compound & case & method & remark & result \\
\hline
amorphous indium zinc oxide with an atomic In:Zn ratio of 1:1 & Zn atom (bonded to 4 O at 1.95 to 2.07 Å) (the higher in coupling of 2 such), quenched structure 5, no defects & r2SCAN with semicore states & such values missed their lab check; a learned potential made the glass & quadrupole coupling C_Q of ⁶⁷Zn -17.7 MHz \\
amorphous indium zinc oxide with an atomic In:Zn ratio of 1:2 & Zn atom (bonded to 4 O at 1.94 to 2.02 Å), quenched structure 3, no defects & r2SCAN with semicore states & such values missed their lab check; a learned potential made the glass & quadrupole coupling C_Q of ⁶⁷Zn 16.9 MHz \\
amorphous Ga-Zn oxide (Ga:Zn = 1:2) & Zn atom (bonded to 4 O; to 5 O without the defect; 3.59 Å from the defect) at an O vacancy holding two H (charge 0; as two H on metals; the missing O was bonded to 1 Ga and 3 Zn; nearest metals Ga at 1.7 Å, Zn at 2.2 Å, Zn at 2.4 Å, Zn at 2.5 Å and Zn at 3.3 Å) & DFT-r2SCAN & such values missed their lab check; a learned potential made the glass; includes a lasting rearrangement of the glass & quadrupole coupling C_Q of ⁶⁷Zn -18.8 MHz; field-gradient asymmetry η 0.57 \\
amorphous gallium zinc oxide with an atomic Ga:Zn ratio of 1:1 & Zn atom (bonded to 4 O; 3.28 Å from the defect) at an O vacancy (charge 0; the missing O was bonded to 2 Ga and 1 Zn; nearest metals Ga at 1.4 Å, Zn at 1.8 Å, Ga at 2.0 Å, Zn at 3.1 Å and Zn at 3.2 Å) & DFT-r2SCAN & such values missed their lab check; a learned potential made the glass & quadrupole coupling C_Q of ⁶⁷Zn -27.1 MHz; field-gradient asymmetry η 0.61 \\
amorphous indium zinc oxide with an atomic In:Zn ratio of 1:5 & Zn atom (bonded to 4 O; 3.37 Å from the defect) at an O vacancy (charge 0; the missing O was bonded to 1 In and 3 Zn; nearest metals Zn at 1.7 Å, Zn at 1.9 Å, Zn at 2.0 Å, In at 2.6 Å and Zn at 3.1 Å) & HSE06 on r2SCAN geometries & such values missed their lab check; a learned potential made the glass; it may ionize in a larger cell & quadrupole coupling C_Q of ⁶⁷Zn -7.7 MHz \\
amorphous InGaZnO4 (cooled at 3 K/ps) & Zn atom (bonded to 4 O; 3.00 Å from the defect) at interstitial H (charge -1; as H on metal; nearest metals Zn at 1.6 Å, Ga at 1.7 Å, Zn at 3.0 Å, Ga at 3.2 Å and In at 3.3 Å) & HSE06 on r2SCAN geometries & such values missed their lab check; a learned potential made the glass; usually not the lowest form at this charge & quadrupole coupling C_Q of ⁶⁷Zn 27.3 MHz \\
amorphous oxide with a metal composition of In:Ga:Zn = 1:3:6 & Zn atom (bonded to 4 O at 1.99 to 2.05 Å), quenched structure 7, no defects & LAK on r2SCAN geometries & such values missed their lab check; a learned potential made the glass & quadrupole coupling C_Q of ⁶⁷Zn -13.1 MHz \\
amorphous gallium zinc oxide with an atomic Ga:Zn ratio of 1:5 & Zn atom (neighbours O at 1.87, 2.00 and 2.31 Å; H at 1.54 Å; nearest metal Ga at 2.82 Å; 1.54 Å from the defect) at interstitial H (charge -1; as H on metal; nearest metals Zn at 1.5 Å, Zn at 2.0 Å, Zn at 2.7 Å, Zn at 2.8 Å and Zn at 3.0 Å) & HSE06 on r2SCAN geometries & such values missed their lab check; a learned potential made the glass; usually not the lowest form at this charge; the sign means little, as η is near 1 & quadrupole coupling C_Q of ⁶⁷Zn -41.7 MHz; field-gradient asymmetry η 1 \\
amorphous oxide with a metal composition of In:Ga:Zn = 1:1:2 & Zn atom (bonded to 4 O; 3.27 Å from the defect) at interstitial H (charge -1; as a hydroxyl; nearest metals Zn at 2.5 Å, Zn at 2.6 Å, Ga at 2.7 Å, In at 2.9 Å and Zn at 3.0 Å) & DFT-r2SCAN & such values missed their lab check; a learned potential made the glass; metals trap two of the electrons, and in HSE06 such forms are almost never as stable as charge +1; includes a lasting rearrangement of the glass & quadrupole coupling C_Q of ⁶⁷Zn 22.2 MHz; field-gradient asymmetry η 0.35 \\
amorphous In-Ga-Zn oxide (In:Ga:Zn = 1:1:4) & Zn atom (bonded to 4 O; 3.67 Å from the defect) at interstitial H (charge -1; as H on metal; nearest metals Zn at 1.6 Å, Ga at 2.2 Å, Ga at 2.6 Å, Ga at 3.0 Å and Zn at 3.1 Å) & DFT-r2SCAN & such values missed their lab check; a learned potential made the glass; usually not the lowest form at this charge; includes a lasting rearrangement of the glass & quadrupole coupling C_Q of ⁶⁷Zn 17.6 MHz; field-gradient asymmetry η 0.51 \\